DFT results

A Ru atom occupying a C lattice site (RuC) in 4H-SiC (site 2a, first coordination shell 4 × Si, average site–Si distance 1.89 Å) was studied in DD-RSH-CAM (remark: less sure for a partly filled d or f shell; a charge may not be stable), where its transition level above valence band (0/-1) equals 3.01 eV, its transition level below conduction band (0/-1) equals 0.32 eV, its transition level above valence band (-1/-2) equals 3.05 eV and its transition level below conduction band (-1/-2) equals 0.29 eV. Within r²SCAN+rVV10 with PBEsol's Born charges and ε∞, Zn/Ta co-substituted rutile TiO2 (2 Zn and 4 Ta per 12 f.u., each replacing one Ti) (lowest arrangement found, stress-free, space group Cmm2, the ideal rutile cell's axes a ≤ b, single domain at 0 K and fixed strain) (remark: this method missed its lab check; undoped rutile TiO2 comes out much too soft) is found to have a permittivity between fields of ±1 MV/cm (along b) of 78.2, a polarization induced by 1 MV/cm (along b) of 6.84 μC/cm² and an energy density stored at 1 MV/cm (along b) of 3.37 J/cm³.